First-principles data

formula & space group & case & theory & remark & result \\
\hline
ZnSe & - & Cu$_\text{i}$ defect & DD-RSH-CAM & - & nearest-neighbour Cu–Se distance, charge state +1 2.48 angstrom \\
monoclinic As$_2$Se$_3$ & P2$_1$/c & Cu$_\text{As}$ defect, on the 4e site with 3 Se neighbours at a mean 2.43 Å & r2SCAN+rVV10 & - & nearest-neighbour Cu–Se distance, charge state +2 2.36 angstrom; Cu dopant offset from the lattice site at q = +2 1.98 angstrom; nearest-neighbour Cu–Se distance, charge state 0 2.26 angstrom; Cu dopant offset from the lattice site at q = 0 0.94 angstrom; nearest-neighbour Cu–Se distance, charge state -1 2.30 angstrom; Cu dopant offset from the lattice site at q = -1 0.92 angstrom \\
3R-InSe & - & Cu$_\text{i}$ defect & DD-RSH-CAM & - & nearest-neighbour Cu–Se distance, charge state +1 2.35 angstrom \\
Pt-site Cu in free-standing 1T-PtSe$_2$ single layer & - & - & HSE & such sites, shapes and spins missed their lab check & nearest-neighbour Cu–Se distance in charge state -1 2.53 angstrom; q$_{Bader}$(Cu), charge state -1 0.58 e; total magnetic moment (spin only) in charge state -2 1 μ_B; nearest-neighbour Cu–Se distance in charge state -2 2.49 angstrom; q$_{Bader}$(Cu), charge state -2 0.60 e \\
wurtzite CdSe & - & Cu$_\text{Cd}$ defect & HSE & - & nearest-neighbour Cu–Se distance, charge state 0 2.42 angstrom; Cu dopant offset from the lattice site at q = 0 0.02 angstrom; nearest-neighbour Cu–Se distance, charge state -1 2.45 angstrom; Cu dopant offset from the lattice site at q = -1 0.02 angstrom \\